Simulation summary

Ta2CuAs4 (P-4m2), on the lattice of Zr2CuAs4; DFT-HSE06; electronic DOS in a window of about ±0.2 eV centered on the Fermi energy: 0.316 states/eV per atom
orthorhombic Ba2ScAlO5 (Imma); DFT-PBEsol; me*: 0.57 m_0
MgSeO4 (Cmcm); HSE06+BSE; lowest direct exciton binding energy: 1.438 eV; lowest bright exciton energy: 3.942 eV; BSE refractive index at 589 nm: 1.807
rhombohedral Ga3AlBAs5 (R3m), with the lattice vectors of Ga3AlBP5; DFT-HSE06; calculated lowest direct bandgap: 1.022 eV